Simulation summary

According to r²SCAN+U, Ba$_2$CoSi$_2$O$_7$ in C2/c (at a temperature of 600 K) has an a-axis lattice thermal conductivity of a single 100 nm grain of 1.7 W m-1 K-1, a b-axis lattice thermal conductivity of a single 100 nm grain of 1.1 W m-1 K-1 and a lattice thermal conductivity κ$_L$ of an individual 100 nm crystallite along the c axis of 1.7 W m-1 K-1.
According to r²SCAN, CuIn$_2$AsS$_2$ in I$\bar{4}$m2 (at a temperature of 300 K) has an a-axis lattice thermal conductivity of a single 100 nm grain of 3.6 W m-1 K-1, a b-axis lattice thermal conductivity of a single 100 nm grain of 3.6 W m-1 K-1 and a lattice thermal conductivity κ$_L$ of an individual 100 nm crystallite along the c axis of 1.7 W m-1 K-1.
At the r²SCAN level, matlockite-type strontium fluorobromide in P4/nmm (at a temperature of 600 K) shows an a-axis lattice thermal conductivity of a single 100 nm grain of 1.5 W m-1 K-1, a b-axis lattice thermal conductivity of a single 100 nm grain of 1.5 W m-1 K-1 and a lattice thermal conductivity κ$_L$ of an individual 100 nm crystallite along the c axis of 0.83 W m-1 K-1.
According to r²SCAN+rVV10, indium(III) telluride in Imm2 (at a temperature of 300 K) has an a-axis lattice thermal conductivity of a single 100 nm grain of 2.3 W m-1 K-1, a b-axis lattice thermal conductivity of a single 100 nm grain of 1.0 W m-1 K-1 and a lattice thermal conductivity κ$_L$ of an individual 100 nm crystallite along the c axis of 0.89 W m-1 K-1.
At the r²SCAN level, β-Y$_2$NCl$_3$ (at a temperature of 300 K) shows an a-axis lattice thermal conductivity of a single 100 nm grain of 0.88 W m-1 K-1, a b-axis lattice thermal conductivity of a single 100 nm grain of 5.6 W m-1 K-1 and a lattice thermal conductivity κ$_L$ of an individual 100 nm crystallite along the c axis of 1.5 W m-1 K-1.
At the r²SCAN level, HgB4O7 in Pmn21 (at 600 K) shows an a-axis lattice thermal conductivity of a single 100 nm grain of 3.1 W m-1 K-1, a b-axis lattice thermal conductivity of a single 100 nm grain of 4.8 W m-1 K-1 and a lattice thermal conductivity κ$_L$ of an individual 100 nm crystallite along the c axis of 4.7 W m-1 K-1.
According to r²SCAN+U, the barium manganese hafnium oxide Ba$_3$Mn$_2$HfO$_9$ in P6$_3$/mmc (at a temperature of 300 K) has an a-axis lattice thermal conductivity of a single 100 nm grain of 3.7 W m-1 K-1, a b-axis lattice thermal conductivity of a single 100 nm grain of 3.7 W m-1 K-1 and a lattice thermal conductivity κ$_L$ of an individual 100 nm crystallite along the c axis of 4.2 W m-1 K-1.
According to r²SCAN, the zirconium ruthenium platinum antimonide Zr$_2$RuPtSb$_2$ in I$\bar{4}$2d (at a temperature of 600 K) has an a-axis lattice thermal conductivity of a single 100 nm grain of 4.0 W m-1 K-1, a b-axis lattice thermal conductivity of a single 100 nm grain of 4.0 W m-1 K-1 and a lattice thermal conductivity κ$_L$ of an individual 100 nm crystallite along the c axis of 3.6 W m-1 K-1.
At the r²SCAN+U level, V$_2$OF$_4$ in C2/c (at a temperature of 600 K) shows an a-axis lattice thermal conductivity of a single 100 nm grain of 3.3 W m-1 K-1, a b-axis lattice thermal conductivity of a single 100 nm grain of 3.2 W m-1 K-1 and a lattice thermal conductivity κ$_L$ of an individual 100 nm crystallite along the c axis of 4.3 W m-1 K-1.
At the r²SCAN+rVV10 level, arsenic triselenide in P$\bar{1}$ (at a temperature of 300 K) shows an a-axis lattice thermal conductivity of a single 100 nm grain of 0.96 W m-1 K-1, a b-axis lattice thermal conductivity of a single 100 nm grain of 0.73 W m-1 K-1 and a lattice thermal conductivity κ$_L$ of an individual 100 nm crystallite along the c axis of 0.41 W m-1 K-1.
At the r²SCAN+U level, the cesium rubidium vanadium fluoride Cs$_2$RbV$_3$F$_{12}$ in P$\bar{1}$ (at a temperature of 300 K) shows an a-axis lattice thermal conductivity of a single 100 nm grain of 0.61 W m-1 K-1, a b-axis lattice thermal conductivity of a single 100 nm grain of 0.94 W m-1 K-1 and a lattice thermal conductivity κ$_L$ of an individual 100 nm crystallite along the c axis of 0.94 W m-1 K-1.
According to r²SCAN, yttrium zirconate in C2/m (at a temperature of 300 K) has an a-axis lattice thermal conductivity of a single 100 nm grain of 3.7 W m-1 K-1, a b-axis lattice thermal conductivity of a single 100 nm grain of 3.1 W m-1 K-1 and a lattice thermal conductivity κ$_L$ of an individual 100 nm crystallite along the c axis of 2.9 W m-1 K-1.
At the r²SCAN level, the gadolinium yttrium oxide Gd$_7$YO$_{12}$ in I2$_1$2$_1$2$_1$ (at a temperature of 600 K) shows an a-axis lattice thermal conductivity of a single 100 nm grain of 3.0 W m-1 K-1, a b-axis lattice thermal conductivity of a single 100 nm grain of 3.0 W m-1 K-1 and a lattice thermal conductivity κ$_L$ of an individual 100 nm crystallite along the c axis of 2.9 W m-1 K-1.
At the r²SCAN level, the manganese gallium vanadium selenide Mn$_3$GaVSe$_8$ in R3m (at a temperature of 300 K) (remark: metallic, and in good metals electrons carry most of the heat; the lattice part leaves out scattering by electrons, so may be too high) shows an a-axis lattice thermal conductivity of a single 100 nm grain of 1.1 W m-1 K-1, a b-axis lattice thermal conductivity of a single 100 nm grain of 1.1 W m-1 K-1 and a lattice thermal conductivity κ$_L$ of an individual 100 nm crystallite along the c axis of 1.2 W m-1 K-1.
At the r²SCAN level, NaEuAsS$_4$ in Ama2 (at a temperature of 300 K) shows an a-axis lattice thermal conductivity of a single 100 nm grain of 0.44 W m-1 K-1, a b-axis lattice thermal conductivity of a single 100 nm grain of 0.54 W m-1 K-1 and a lattice thermal conductivity κ$_L$ of an individual 100 nm crystallite along the c axis of 0.48 W m-1 K-1.
At the r²SCAN+rVV10 level, Sn2Se3S in Pm (at 300 K) shows an a-axis lattice thermal conductivity of a single 100 nm grain of 0.63 W m-1 K-1, a b-axis lattice thermal conductivity of a single 100 nm grain of 6.1 W m-1 K-1 and a lattice thermal conductivity κ$_L$ of an individual 100 nm crystallite along the c axis of 5.8 W m-1 K-1.
According to r²SCAN, LaYO$_2$(O$_2$) in Cm (at a temperature of 300 K) has an a-axis lattice thermal conductivity of a single 100 nm grain of 6.5 W m-1 K-1, a b-axis lattice thermal conductivity of a single 100 nm grain of 5.8 W m-1 K-1 and a lattice thermal conductivity κ$_L$ of an individual 100 nm crystallite along the c axis of 4.2 W m-1 K-1.
According to r²SCAN, the silver manganese tin sulfide Ag$_2$MnSnS$_4$ in I$\bar{4}$ (at a temperature of 300 K) has an a-axis lattice thermal conductivity of a single 100 nm grain of 0.62 W m-1 K-1, a b-axis lattice thermal conductivity of a single 100 nm grain of 0.62 W m-1 K-1 and a lattice thermal conductivity κ$_L$ of an individual 100 nm crystallite along the c axis of 0.55 W m-1 K-1.
At the r²SCAN+rVV10 level, the potassium sodium aluminum arsenide K$_2$NaAlAs$_2$ in Ibam (at a temperature of 300 K) shows an a-axis lattice thermal conductivity of a single 100 nm grain of 1.7 W m-1 K-1, a b-axis lattice thermal conductivity of a single 100 nm grain of 1.0 W m-1 K-1 and a lattice thermal conductivity κ$_L$ of an individual 100 nm crystallite along the c axis of 2.8 W m-1 K-1.
According to r²SCAN+rVV10, the potassium barium bismuth oxide KBa$_4$Bi$_3$O in I4/mcm (at a temperature of 300 K) has an a-axis lattice thermal conductivity of a single 100 nm grain of 0.74 W m-1 K-1, a b-axis lattice thermal conductivity of a single 100 nm grain of 0.74 W m-1 K-1 and a lattice thermal conductivity κ$_L$ of an individual 100 nm crystallite along the c axis of 0.75 W m-1 K-1.
According to r²SCAN+rVV10, ZnIn$_2$Se$_2$S$_2$ in P1 (at a temperature of 600 K) has an a-axis lattice thermal conductivity of a single 100 nm grain of 1.6 W m-1 K-1, a b-axis lattice thermal conductivity of a single 100 nm grain of 1.8 W m-1 K-1 and a lattice thermal conductivity κ$_L$ of an individual 100 nm crystallite along the c axis of 2.0 W m-1 K-1.
At the r²SCAN level, the iron aluminum silicide Fe$_3$Al$_2$Si$_3$ in P$\bar{1}$ (at a temperature of 300 K) shows an a-axis lattice thermal conductivity of a single 100 nm grain of 7.0 W m-1 K-1, a b-axis lattice thermal conductivity of a single 100 nm grain of 7.6 W m-1 K-1 and a lattice thermal conductivity κ$_L$ of an individual 100 nm crystallite along the c axis of 6.7 W m-1 K-1.
According to r²SCAN+rVV10, europium(III) chloride in P2$_1$/m (at a temperature of 300 K) has an a-axis lattice thermal conductivity of a single 100 nm grain of 1.1 W m-1 K-1, a b-axis lattice thermal conductivity of a single 100 nm grain of 1.9 W m-1 K-1 and a lattice thermal conductivity κ$_L$ of an individual 100 nm crystallite along the c axis of 1.1 W m-1 K-1.
At the r²SCAN level, Y2CSe in R-3m (at 600 K) shows an a-axis lattice thermal conductivity of a single 100 nm grain of 3.7 W m-1 K-1, a b-axis lattice thermal conductivity of a single 100 nm grain of 3.7 W m-1 K-1 and a lattice thermal conductivity κ$_L$ of an individual 100 nm crystallite along the c axis of 3.5 W m-1 K-1.